First-principles data

We ran self-consistent phonons (a learned potential corrected by PBEsol, on DFT's structure as the potential relaxed it when warm) on IrPS (Pmn2_1) (temperature: 600) and found that its static frequency of the softest superlattice mode at 600 K from SCPH using an interatomic potential corrected to PBEsol is 67 1/cm, its lowest static phonon frequency among modes that double the unit cell at 600 K from SCPH using a potential corrected to PBEsol is 76 1/cm, its lowest optical phonon frequency at Γ in the static limit at 600 K from SCPH with a PBEsol-corrected interatomic potential is 128 1/cm, its anharmonicity measure σ at 600 K (SCPH, PBEsol-corrected potential) is 0.18, its average atomic volume at 600 K calculated within SCPH on a PBEsol-corrected potential is 15.54 Å3/atom and its lattice vibrational contribution to the free energy at 600 K within SCPH on a PBEsol-corrected potential is -62.7 meV per atom.
When Cs2KBi (P6_3/mmc) (temperature: 600) is calculated with self-consistent phonons (a learned potential corrected by PBEsol, on DFT's structure as the potential relaxed it when warm), the static frequency of the softest superlattice mode at 600 K from SCPH using an interatomic potential corrected to PBEsol is 13 1/cm, the lowest static phonon frequency among modes that double the unit cell at 600 K from SCPH using a potential corrected to PBEsol is 13 1/cm, the lowest optical phonon frequency at Γ in the static limit at 600 K from SCPH with a PBEsol-corrected interatomic potential is 23 1/cm, the SCPH anharmonicity parameter σ for quantum nuclei at 600 K with a PBEsol-corrected interatomic potential is 0.59, the average atomic volume at 600 K calculated within SCPH on a PBEsol-corrected potential is 54.68 Å3/atom and the lattice vibrational contribution to the free energy at 600 K within SCPH on a PBEsol-corrected potential is -331.2 meV per atom.
We ran self-consistent phonons (a learned potential corrected by PBEsol, on DFT's structure as the potential relaxed it when warm) on LiSbTe2 (R-3m) (temperature: 600) and found that its static frequency of the softest superlattice mode at 600 K from SCPH using an interatomic potential corrected to PBEsol is 17 1/cm, its lowest static phonon frequency among modes that double the unit cell at 600 K from SCPH using a potential corrected to PBEsol is 23 1/cm, its lowest optical phonon frequency at Γ in the static limit at 600 K from SCPH with a PBEsol-corrected interatomic potential is 64 1/cm, its static frequency of the lowest zone-center optical phonon, if polar, at 600 K (SCPH, PBEsol-corrected potential) is 64 1/cm, its anharmonicity measure σ at 600 K (SCPH, PBEsol-corrected potential) is 0.49 and its average atomic volume at 600 K calculated within SCPH on a PBEsol-corrected potential is 28.48 Å3/atom.